Relaxed structures from a DFT study of N on As's site at the B core of the 90° Shockley partial in BAs (F-43m)

They can include metastable forms and reference structures, such as a clean host or a free molecule. Learned potentials proposed many of the starting structures, and made any amorphous part.

The defect in the dipole's cell (As287B288N, charge +2), relaxed in r2SCAN:
576
Lattice="16.5858 -16.6472 0.0114 18.557 16.6472 -0.0169 0 0 13.5337" pbc="T T T"
As 17.332 -14.206 0.02
B 19.246 -13.496 0.025
As 13.287 -11.444 0.015
As 19.153 -11.424 0.017
B 15.24 -10.741 0.016
B 21.069 -10.701 0.012
As 9.282 -8.68 0.014
As 15.205 -8.659 0.011
As 21.038 -8.648 0.008
B 17.163 -7.969 0.011
As 17.182 -5.893 0.01
As 22.986 -5.916 0.003
B 24.932 -5.265 0.019
B 7.266 -5.172 0.006
B 13.269 -5.183 0.004
B 19.144 -5.205 0.007
As 24.965 -3.212 0.029
As 7.196 -3.072 0.005
As 13.354 -3.096 0.003
As 19.226 -3.131 0.007
B 21.197 -2.453 -0.001
B 3.215 -2.431 0.021
B 15.364 -2.42 0.006
As 15.581 -0.346 0.016
B 17.559 0.348 0.001
B 0.987 0.353 0.029
As 17.777 2.42 0.008
As 29.998 2.374 0.014
B 25.821 3.012 0.034
B 13.896 3.149 0.046
B 19.771 3.115 0.004
B 31.941 3.125 0.008
As 25.846 5.132 0.014
As 14.046 5.206 0.013
As 19.882 5.19 0.005
B 27.839 5.842 0.003
B 16 5.884 0.008
B 21.868 5.872 0.007
As 10.25 7.983 -0.006
As 16.042 7.95 0.006
As 21.904 7.96 0.004
B 12.188 8.63 0.015
B 17.987 8.65 0.002
B 23.876 8.653 0.008
As 12.183 10.672 0.031
As 17.973 10.724 0
As 23.861 10.754 0
B 14.105 11.367 -0.005
B 19.912 11.427 -0.001
As 19.836 13.505 -0.002
B 15.943 14.174 -0.009
B 26.907 -2.587 0.108
As 2.987 -0.34 0.062
B 6.742 0.405 0.089
As 6.566 2.501 0.087
As 11.903 2.518 0.065
B 11.663 0.459 0.227
B 8.493 3.212 0.3
As 27.215 -0.59 0.412
B 10.092 0.18 0.812
As 29.493 -0.56 1.543
B 10.285 -5.138 1.649
As 10.324 -3.018 1.596
N 9.243 3.031 1.648
As 14.411 -14.216 1.709
B 16.339 -13.503 1.712
As 16.238 -11.43 1.707
As 22.032 -11.389 1.693
B 12.257 -10.786 1.705
B 18.174 -10.732 1.707
As 12.238 -8.673 1.697
As 18.137 -8.661 1.702
As 23.926 -8.633 1.684
B 8.29 -7.968 1.707
B 14.214 -7.974 1.704
B 20.078 -7.963 1.701
B 25.873 -8.008 1.698
As 25.873 -5.974 1.706
As 14.234 -5.88 1.703
As 20.095 -5.899 1.7
As 8.293 -5.841 1.694
B 16.216 -5.199 1.703
B 22.044 -5.222 1.697
As 22.112 -3.154 1.696
As 4.241 -3.105 1.713
As 16.3 -3.119 1.706
B 29.704 -2.587 1.695
B 24.064 -2.497 1.713
B 6.199 -2.369 1.725
B 12.406 -2.372 1.685
B 18.287 -2.43 1.698
As 18.481 -0.357 1.689
As 24.237 -0.411 1.68
B 20.482 0.338 1.665
B 33.232 0.344 1.682
B 14.708 0.359 1.723
As 14.869 2.434 1.701
As 20.735 2.408 1.688
As 3.631 2.453 1.71
B 28.872 2.98 1.703
B 16.839 3.121 1.698
B 22.773 3.072 1.69
B 5.498 3.197 1.688
B 10.754 3.228 1.683
As 28.828 5.119 1.694
As 16.954 5.191 1.696
As 22.854 5.165 1.695
As 11.16 5.292 1.694
B 24.856 5.831 1.715
B 13.11 5.9 1.7
B 18.919 5.886 1.695
B 7.356 5.982 1.656
As 13.14 7.955 1.705
As 18.961 7.962 1.694
As 24.876 7.953 1.7
B 15.078 8.638 1.697
B 20.921 8.658 1.694
As 15.067 10.7 1.696
As 20.908 10.743 1.692
B 16.991 11.409 1.691
B 22.864 11.453 1.693
As 16.918 13.48 1.685
B 18.83 14.195 1.688
As 18.617 16.288 1.695
B 27.805 -5.326 1.753
As 27.8 -3.295 1.797
As 12.762 -0.301 1.766
B 3.96 0.375 1.763
As 26.737 2.312 1.774
As 6.027 -0.271 1.864
B 26.193 0.28 1.938
As 9.855 -0.204 2.956
B 8.485 3.293 2.984
B 9.394 -2.292 3.274
As 32.28 -0.386 3.342
B 23.302 0.3 3.343
B 30.238 0.308 3.315
As 11.921 2.485 3.328
As 6.534 2.578 3.323
As 8.321 5.336 3.324
As 17.333 -14.206 3.405
B 19.243 -13.492 3.406
As 13.282 -11.45 3.396
As 19.15 -11.426 3.399
B 15.238 -10.747 3.397
B 21.069 -10.72 3.393
As 9.279 -8.684 3.397
As 15.205 -8.664 3.395
As 21.035 -8.663 3.391
B 11.251 -7.959 3.385
B 17.163 -7.973 3.394
B 22.966 -7.98 3.383
As 17.183 -5.897 3.392
As 22.971 -5.94 3.388
As 11.262 -5.839 3.368
B 24.914 -5.322 3.393
B 13.258 -5.17 3.397
B 19.143 -5.206 3.391
B 7.311 -5.113 3.393
As 24.929 -3.301 3.397
As 30.642 -3.213 3.407
As 13.321 -3.075 3.408
As 19.224 -3.134 3.388
As 7.295 -2.971 3.386
B 3.199 -2.434 3.398
B 15.347 -2.413 3.403
B 21.187 -2.449 3.386
As 21.349 -0.373 3.369
As 2.971 -0.342 3.411
As 15.559 -0.34 3.438
B 17.564 0.349 3.407
B 0.995 0.355 3.389
B 11.776 0.392 3.411
As 17.781 2.421 3.387
As 23.71 2.361 3.412
As 29.967 2.382 3.376
B 13.904 3.14 3.356
B 19.778 3.112 3.382
B 31.929 3.115 3.377
As 25.841 5.126 3.432
As 14.047 5.202 3.385
As 19.887 5.191 3.384
B 27.838 5.835 3.394
B 16 5.882 3.385
B 21.874 5.875 3.385
B 10.241 5.97 3.381
As 16.041 7.948 3.386
As 10.251 8.002 3.389
As 21.911 7.969 3.383
B 12.193 8.632 3.402
B 17.985 8.649 3.385
B 23.889 8.671 3.388
As 12.189 10.668 3.42
As 17.971 10.722 3.383
As 23.886 10.785 3.381
B 14.103 11.377 3.395
B 19.908 11.424 3.382
As 19.828 13.5 3.378
B 15.94 14.176 3.375
B 26.827 -2.599 3.506
B 25.811 3.005 3.476
B 6.917 0.572 3.654
As 26.514 -0.595 3.812
B 8.56 0.582 4.341
As 9.195 2.552 4.839
As 24.224 -0.568 4.928
As 10.292 -2.995 5.028
B 33.224 0.344 5.046
B 7.366 5.955 5.041
As 14.396 -14.219 5.089
B 16.331 -13.509 5.095
As 16.234 -11.435 5.092
As 22.039 -11.386 5.089
B 12.281 -10.753 5.088
B 18.171 -10.738 5.091
As 12.253 -8.656 5.078
As 18.133 -8.667 5.088
As 23.935 -8.647 5.068
B 8.287 -7.969 5.088
B 14.223 -7.965 5.085
B 20.073 -7.974 5.084
B 25.872 -7.992 5.091
As 25.874 -5.958 5.097
As 14.241 -5.878 5.082
As 20.086 -5.914 5.084
As 8.29 -5.844 5.082
B 27.809 -5.311 5.124
B 16.221 -5.198 5.084
B 22.03 -5.245 5.081
B 10.272 -5.124 5.057
As 22.082 -3.195 5.078
As 4.226 -3.117 5.081
As 16.309 -3.121 5.085
B 24.022 -2.583 5.074
B 29.663 -2.511 5.086
B 6.164 -2.36 5.074
B 18.295 -2.429 5.082
B 12.337 -2.35 5.109
As 18.493 -0.354 5.089
As 29.481 -0.415 5.054
B 20.471 0.344 5.07
B 3.85 0.376 5.112
B 14.563 0.369 5.131
As 14.839 2.438 5.069
As 20.721 2.415 5.08
As 3.667 2.464 5.068
B 16.827 3.118 5.068
B 22.742 3.094 5.082
B 28.954 3.084 5.096
B 5.572 3.218 5.055
B 11.123 3.165 5.059
As 11.174 5.236 5.064
As 16.952 5.192 5.076
As 22.843 5.178 5.082
As 28.878 5.173 5.082
B 13.115 5.896 5.08
B 18.919 5.882 5.076
B 24.842 5.854 5.099
As 13.146 7.948 5.088
As 18.961 7.96 5.076
As 24.87 7.964 5.084
B 15.083 8.633 5.078
B 20.921 8.653 5.076
As 15.074 10.689 5.077
As 20.906 10.738 5.072
B 16.993 11.413 5.074
B 22.859 11.444 5.072
As 16.925 13.486 5.069
B 18.839 14.198 5.07
As 18.633 16.29 5.059
As 27.799 -3.277 5.16
As 5.801 -0.27 5.154
As 12.486 -0.258 5.22
As 26.985 2.346 5.164
B 27.531 0.303 5.326
As 8.682 -0.248 6.371
B 8.349 3.259 6.626
As 11.271 -5.849 6.745
B 9.143 -2.321 6.652
As 21.428 -0.381 6.728
As 32.36 -0.378 6.748
B 23.48 0.302 6.7
B 30.416 0.302 6.715
As 23.746 2.371 6.744
As 8.322 5.286 6.72
As 17.345 -14.206 6.784
B 19.264 -13.495 6.78
As 13.289 -11.444 6.783
As 19.157 -11.426 6.782
B 15.242 -10.742 6.785
B 21.073 -10.708 6.779
As 9.281 -8.678 6.781
As 15.206 -8.66 6.78
As 21.042 -8.653 6.776
B 11.254 -7.963 6.765
B 17.164 -7.97 6.78
B 22.978 -7.971 6.766
As 17.182 -5.894 6.778
As 22.989 -5.921 6.773
B 24.933 -5.266 6.788
B 7.26 -5.166 6.772
B 13.264 -5.176 6.77
B 19.145 -5.206 6.776
As 24.966 -3.213 6.797
As 30.645 -3.228 6.762
As 7.194 -3.068 6.762
As 13.343 -3.087 6.768
As 19.226 -3.132 6.775
B 21.197 -2.453 6.768
B 3.219 -2.426 6.787
B 15.355 -2.415 6.771
As 2.994 -0.335 6.825
As 15.567 -0.339 6.779
B 0.993 0.354 6.795
B 6.751 0.403 6.823
B 17.551 0.35 6.765
As 17.77 2.422 6.766
As 30 2.374 6.783
As 6.5 2.495 6.758
As 12.057 2.551 6.788
B 25.819 3.012 6.801
B 19.766 3.116 6.767
B 31.944 3.125 6.778
B 13.989 3.176 6.771
As 25.845 5.132 6.781
As 14.072 5.226 6.774
As 19.881 5.191 6.77
B 27.838 5.844 6.77
B 10.248 5.941 6.754
B 16.015 5.9 6.771
B 21.866 5.872 6.773
As 10.252 7.975 6.762
As 16.051 7.961 6.772
As 21.903 7.96 6.771
B 12.19 8.633 6.782
B 17.992 8.657 6.768
B 23.874 8.654 6.775
As 12.184 10.673 6.799
As 17.977 10.729 6.766
As 23.86 10.754 6.767
B 14.106 11.37 6.762
B 19.915 11.431 6.766
As 19.84 13.509 6.765
B 15.945 14.176 6.759
B 26.908 -2.587 6.875
B 11.605 0.567 7.046
As 27.215 -0.591 7.179
B 9.953 0.566 7.737
As 29.493 -0.56 8.31
As 9.324 2.543 8.293
B 10.279 -5.123 8.413
As 10.307 -2.998 8.35
B 12.387 -2.356 8.444
As 24.237 -0.412 8.447
B 20.479 0.339 8.431
B 33.237 0.345 8.45
B 11.171 3.299 8.449
B 7.366 5.955 8.419
As 14.421 -14.216 8.477
B 16.354 -13.503 8.481
As 16.243 -11.431 8.475
As 22.043 -11.398 8.461
B 12.257 -10.784 8.472
B 18.179 -10.736 8.475
As 12.237 -8.67 8.463
As 18.141 -8.664 8.47
As 23.936 -8.657 8.451
B 8.289 -7.964 8.473
B 14.213 -7.972 8.47
B 20.082 -7.968 8.47
B 25.876 -8.011 8.465
As 25.875 -5.98 8.473
As 14.232 -5.877 8.467
As 20.097 -5.903 8.467
As 8.291 -5.835 8.46
B 27.805 -5.325 8.521
B 16.215 -5.196 8.469
B 22.047 -5.227 8.466
As 22.114 -3.157 8.465
As 4.246 -3.101 8.481
As 16.297 -3.115 8.469
B 29.704 -2.586 8.463
B 24.065 -2.497 8.481
B 6.204 -2.36 8.49
B 18.285 -2.428 8.464
As 18.478 -0.354 8.452
As 12.732 -0.284 8.518
B 3.971 0.378 8.528
B 14.693 0.364 8.486
As 26.736 2.312 8.541
As 14.889 2.439 8.466
As 20.726 2.409 8.455
As 3.654 2.456 8.473
B 28.872 2.98 8.47
B 16.849 3.124 8.467
B 22.769 3.073 8.458
B 5.53 3.197 8.453
As 28.828 5.119 8.46
As 16.958 5.195 8.463
As 22.852 5.165 8.462
As 11.202 5.305 8.46
B 24.855 5.831 8.482
B 13.137 5.93 8.465
B 18.921 5.888 8.463
As 13.159 7.968 8.472
As 18.963 7.965 8.461
As 24.875 7.954 8.467
B 15.089 8.652 8.464
B 20.922 8.661 8.461
As 15.074 10.708 8.463
As 20.91 10.745 8.459
B 16.995 11.416 8.458
B 22.865 11.457 8.46
As 16.923 13.484 8.452
B 18.834 14.199 8.456
As 18.624 16.291 8.462
As 27.801 -3.296 8.565
As 6.039 -0.262 8.617
B 26.193 0.28 8.705
As 9.85 -0.227 9.772
As 11.26 -5.834 10.13
B 9.397 -2.296 10.054
As 21.348 -0.372 10.134
As 32.282 -0.386 10.108
B 23.301 0.301 10.109
B 30.239 0.308 10.081
As 29.969 2.382 10.141
As 12.015 2.478 10.134
B 31.932 3.115 10.142
B 8.35 3.271 10.07
As 8.333 5.293 10.097
B 10.25 5.958 10.148
As 17.973 10.724 10.15
As 23.886 10.785 10.148
B 19.91 11.426 10.149
As 19.833 13.502 10.146
B 15.941 14.177 10.142
As 17.353 -14.205 10.178
B 19.272 -13.492 10.185
As 13.284 -11.45 10.162
As 19.159 -11.428 10.168
B 15.239 -10.747 10.163
B 21.079 -10.727 10.163
As 9.279 -8.682 10.162
As 15.205 -8.664 10.16
As 21.041 -8.67 10.16
B 11.25 -7.956 10.15
B 17.163 -7.973 10.16
B 22.974 -7.996 10.151
As 22.976 -5.951 10.157
As 17.183 -5.896 10.157
B 24.915 -5.323 10.158
B 13.256 -5.166 10.159
B 19.143 -5.206 10.156
B 7.309 -5.11 10.161
As 24.93 -3.302 10.164
As 30.643 -3.213 10.173
As 13.32 -3.072 10.162
As 19.224 -3.133 10.153
As 7.298 -2.97 10.156
B 3.204 -2.43 10.166
B 15.346 -2.411 10.166
B 21.187 -2.449 10.151
As 2.981 -0.337 10.18
As 15.561 -0.337 10.196
B 1.003 0.356 10.157
B 11.789 0.394 10.192
B 17.563 0.35 10.171
As 17.773 2.422 10.164
As 23.708 2.361 10.178
As 6.475 2.56 10.169
B 25.81 3.006 10.242
B 13.959 3.137 10.159
B 19.772 3.113 10.155
As 25.84 5.127 10.198
As 14.058 5.204 10.156
As 19.885 5.192 10.153
B 27.837 5.836 10.16
B 16.005 5.886 10.156
B 21.873 5.875 10.153
As 10.253 7.987 10.156
As 16.045 7.951 10.153
As 21.911 7.969 10.151
B 12.194 8.631 10.169
B 17.987 8.651 10.153
B 23.888 8.671 10.155
As 12.19 10.666 10.188
B 14.103 11.378 10.162
B 26.827 -2.599 10.273
B 6.915 0.564 10.441
As 26.514 -0.595 10.578
B 8.558 0.56 11.132
As 24.223 -0.568 11.694
As 12.253 -8.656 11.843
As 23.942 -8.663 11.846
B 14.222 -7.965 11.85
B 20.074 -7.974 11.849
As 14.242 -5.878 11.845
As 20.086 -5.914 11.848
As 8.292 -5.844 11.847
B 16.222 -5.198 11.849
B 22.03 -5.246 11.843
B 10.277 -5.13 11.828
As 22.081 -3.195 11.843
As 16.31 -3.121 11.848
As 10.305 -3.004 11.796
B 24.022 -2.582 11.84
B 18.295 -2.428 11.847
As 29.481 -0.415 11.82
B 20.471 0.344 11.836
B 33.224 0.344 11.811
As 20.721 2.415 11.848
As 9.186 2.522 11.809
B 22.742 3.094 11.849
B 11.111 3.151 11.822
As 11.172 5.228 11.835
As 16.949 5.19 11.85
As 22.843 5.179 11.849
As 28.878 5.173 11.848
B 7.379 5.929 11.817
B 13.111 5.89 11.85
B 18.917 5.882 11.846
As 18.96 7.959 11.844
B 15.082 8.631 11.846
B 20.92 8.653 11.844
As 15.074 10.688 11.844
As 20.905 10.737 11.84
B 16.993 11.412 11.841
B 22.859 11.443 11.839
As 16.925 13.486 11.835
B 18.839 14.197 11.837
As 18.634 16.29 11.824
As 14.398 -14.219 11.854
B 16.333 -13.509 11.86
As 16.235 -11.435 11.857
As 22.045 -11.39 11.868
B 12.281 -10.753 11.853
B 18.172 -10.738 11.857
As 18.134 -8.667 11.853
B 8.288 -7.97 11.855
B 25.874 -7.994 11.855
As 25.874 -5.959 11.863
B 27.809 -5.312 11.89
As 27.799 -3.278 11.926
As 4.227 -3.119 11.851
B 29.663 -2.511 11.853
B 6.167 -2.362 11.851
B 12.354 -2.363 11.875
As 18.494 -0.354 11.854
As 5.798 -0.274 11.938
B 3.85 0.375 11.891
B 14.589 0.363 11.9
As 26.985 2.346 11.93
As 14.83 2.434 11.876
As 3.678 2.463 11.879
B 16.821 3.117 11.862
B 28.954 3.084 11.86
B 5.589 3.217 11.897
B 24.843 5.854 11.866
As 13.145 7.944 11.855
As 24.871 7.964 11.85
As 12.541 -0.28 11.963
B 27.531 0.303 12.092
As 8.637 -0.264 13.1
B 9.17 -2.354 13.439
B 11.256 -7.968 13.533
B 22.975 -7.966 13.529
As 11.276 -5.857 13.513
As 30.643 -3.229 13.528
As 21.428 -0.381 13.493
As 32.358 -0.379 13.513
B 23.48 0.302 13.466
B 30.415 0.301 13.481
As 23.748 2.371 13.51
As 8.328 5.287 13.524
B 10.243 5.944 13.525
